Simulation summary

| Compound | Symmetry | Method | Result | measured |
|---|---|---|---|---|
| KHgBi | F$\bar{4}$3m, No. 216 | DFT-r2SCAN | mass per unit volume 7.34 g/cm^3; energy relative to competing phases 111 meV/atom; cohesive energy of the solid 1.47 eV atom⁻¹; total DOS at the Fermi energy 0.13 per eV per atom | - |
| SrPtCl6 | R-3m | r2SCAN+D3 | mass per unit volume 4.01 g/cm^3; energy relative to competing phases 65 meV/atom | - |
| BaPd$_{2}$H$_{4}$ | I4/mmm, No. 139 | DFT-r2SCAN | mass per unit volume 5.38 g/cm^3; cohesive energy of the solid 3.14 eV atom⁻¹; total DOS at the Fermi energy 0.133 per eV per atom | - |
| AlO(OH) | R3m, No. 160 | DFT-r2SCAN | mass per unit volume 3.16 g/cm^3; energy relative to competing phases 22 meV/atom; cohesive energy of the solid 5.38 eV atom⁻¹ | AlO(OH) (diaspore, Pnma): density = 3.44 g/cm³ (printed as specific gravity) |